Simulation summary

According to HSE06@PBE, rhombohedral NbTaLi2O6 (#146) (-1.5% biaxial strain in the (0001) plane) has a calculated smallest direct gap of 5.508 eV.

At the LDA level, rhombohedral ZnSn3O4 (#160) (remark: doubtful: the k-points may have missed a band edge, or a crossing of bands) shows a harmonic average of the effective mass of holes over crystal directions of 1.329 m_0.

According to PBE, In6Al2N7Sb (Cm) has an E_f of 0.01 eV per atom.

At the rSCAN level, hexagonal MnAs (#194) shows a magnetic moment of 1.57 μB per atom. As measured, it has a saturation moment per atom of 1.7 μB (NiAs type, 0 K).